DFT results

O-O dimer formed by self-trapped holes (peroxide, defect charge +2) in an amorphous oxide with cation ratio In:Ga:Zn = 5:1:6, on atoms within a few Å of an O site at the top of the valence band, originally bonded to Ga at 1.90 Å, Zn at 1.95 Å, Zn at 2.07 Å, In at 2.33 Å, Fermi level at the conduction band minimum, against the perfect film
functional: DFT-r2SCAN
remark: a learned potential made the glass; not checked against measurements, and a related check on crystals missed; one site in one model; the holes would rather be in the valence band
formation energy (charge +2): 2.58 eV

methylated amorphous SiO2 (a model of SiOCH), with 2.8 Si-CH3 and 1.4 OH per nm², carrying the product of O-H* + RuCp2 → O-Ru(C5H5)* + CpH, reaction Ru(C5H5)* + H2 → RuH* + CpH, 1.45 nm² cell, gas at 10 Pa
functional: transition-state theory on optB88-vdW//r²SCAN+rVV10
remark: not checked against measurements; a lower path may exist; a spin crossing wasn't calculated; its electronic state is in doubt; one patch of a glass that a learned potential made; the product can fall back, so it assumes a further step that takes 1 s; the slab may have a lower form; with estimated vibrations
log10 of the net rate per site in s⁻¹, ignoring competing reactions (150 °C): -11.1
log10 of the net rate per site in s⁻¹, ignoring competing reactions (250 °C): -11.1
log10 of the net rate per site in s⁻¹, ignoring competing reactions (350 °C): -11.2
log10 of the net rate per site in s⁻¹, ignoring competing reactions (450 °C): -11.2

LuPdSn in P-62m, r2SCAN structure
functional: PBEsol + Boltzmann transport with a constant mean free path
remark: not checked against measurements
transverse orbital magnetoresistance Δρ/ρ (averaged over three axes, with field times mean free path at 100 T nm): 1.2 %
transverse orbital magnetoresistance Δρ/ρ (averaged over three axes, with field times mean free path at 1000 T nm): 34 %
longitudinal orbital magnetoresistance Δρ/ρ (averaged over three axes, with field times mean free path at 100 T nm): 0.57 %
longitudinal orbital magnetoresistance Δρ/ρ (averaged over three axes, with field times mean free path at 1000 T nm): 14 %

gas-phase ligand exchange between Si(CH3)3(N(CH3)2) and AlCl3 to give SiCl(CH3)2(N(CH3)2) and Al(CH3)Cl2
functional: transition-state theory with Eckart tunneling on r²SCAN-D4//ωB97X-D3(BJ)
remark: not checked against measurements; the pair may be trapped as a complex
log10 of the rate constant in cm³ molecule⁻¹ s⁻¹ (100 °C, high-pressure limit): -23.6
log10 of the rate constant in cm³ molecule⁻¹ s⁻¹ (200 °C, high-pressure limit): -21.9
log10 of the rate constant in cm³ molecule⁻¹ s⁻¹ (300 °C, high-pressure limit): -20.8
log10 of the rate constant in cm³ molecule⁻¹ s⁻¹ (400 °C, high-pressure limit): -19.9

gaseous CuCl(NMe3), name: chloro(trimethylamine)copper
functional: binary-encounter-Bethe (BEB) theory on Hartree-Fock orbitals with an ωB97M-V threshold
remark: not checked against measurements; its ionization threshold is unsure; Hartree-Fock's electronic state may differ from DFT's
total electron-impact ionization cross section at 70 eV: 16.1 Å²
total electron-impact ionization cross section at 100 eV: 16.1 Å²
total electron-impact ionization cross section at 200 eV: 13.6 Å²
total electron-impact ionization cross section at 500 eV: 8.50 Å²
total electron-impact ionization cross section at 1000 eV: 5.33 Å²

polar orthorhombic (Pca21) ZrO2 with Pb on 3.12% of the cation sites and compensating vacancies on 1.56% of the O sites, stress-free, one quasi-random Zr31PbO63 cell, uniform polarization reversal with oxygen crossing the cation planes, through Pbcm
functional: DFT (LDA)
remark: the same calculation in r2SCAN+rVV10 missed its lab check; real films switch at far lower fields
intrinsic coercive field from the path's steepest slope (forward): 13.8 MV/cm
intrinsic coercive field from the path's steepest slope (backward): 13.8 MV/cm

gas-phase reaction e + SeO2Cl2 → SeOCl2 + O⁺ + 2e
functional: CCSD(T)//ωB97X-D3(BJ)
remark: not checked against measurements
thermochemical threshold energy at 0 K: 15.80 eV

amorphous Al2O3 surface bearing 7.2 OH groups per nm², trimethoxy(phenyl)silane adsorbed, 2.22 nm² cell, gas at 10 Pa
functional: transition-state theory on rev-vdW-DF2//r²SCAN+rVV10
remark: not checked against measurements; one patch of a glass that a learned potential made; the slab has a lower form
log10 of the equilibrium fractional coverage by the intact molecule, ignoring reactions (250 °C): -3.7

polar orthorhombic (Pca21) HfO2 with Mg on 3.12% of the cation sites and compensating vacancies on 1.56% of the O sites, (111) film at -1% biaxial strain, one quasi-random Hf31MgO63 cell, uniform polarization reversal with the polar and spacer layers swapping roles
functional: r²SCAN+rVV10
remark: not checked against measurements
energy of the reversed state relative to the start, with the dopants left in place: 21.6 meV per formula unit
spontaneous polarization (half the charge switched along c): 52.8 μC/cm²
spontaneous polarization (normal to the film): 31.1 μC/cm²

otherwise Br-passivated Si(001)-2×1 surface, reaction SiH3CH3(g) → SiH2CH3* + H* (dissociative adsorption) at the two atoms of one dimer (bare Si and bare Si), 2.36 nm² cell
functional: HSE06-D3(BJ)//r²SCAN+rVV10 with a ωB97M-V cluster correction
remark: not checked against measurements
adsorption energy before reaction (negative if bound): -0.85 eV
reaction energy (from the separated reactants to the product): -2.51 eV

gaseous SnOCl2, name: dichlorooxotin
functional: PBE0-D3(BJ)//ωB97X-D3(BJ)
remark: not checked against measurements
vertical ionization energy: 10.18 eV
adiabatic ionization energy: 9.75 eV
vertical electron affinity: 1.69 eV
adiabatic electron affinity: 3.08 eV
anion vertical detachment energy: 4.02 eV

BaNi2Ge2 in I4/mmm, r2SCAN structure
functional: DFT-r2SCAN
ballistic conductance per area (across the (001) plane): 0.253 ×10¹⁵ S/m²
ballistic conductance per area (across the (100) plane): 0.642 ×10¹⁵ S/m²
ballistic conductance per area (across the (110) plane): 0.594 ×10¹⁵ S/m²
ballistic conductance per area (across the (101) plane): 0.638 ×10¹⁵ S/m²
ballistic conductance per area (across the (111) plane): 0.595 ×10¹⁵ S/m²